Computed values

* Ca5Pd2Ge (Fmmm), Cu substituting for Pd, 1 in 8: N12 (remark: doubtful: it includes the strain energy of another functional's geometry) energy of substitution 1.2 eV
* Al2ZnY3(10-10) (P-3m1, trigonal), 4.4 Å thick: rMGGAC density of electronic states g(E) within roughly 0.2 eV on either side of the Fermi level 0.742 states/eV per atom
* GaIn5P5As (P3m1, trigonal), Sb-on-P substitution (site 4 of 5), 1 of 20 replaced: GGA-PBEsol energy of substitution 0.7 eV
* In4Ag5(001) (P-1, triclinic), 8.8 Å thick: r²SCAN work function Φ 4.1 eV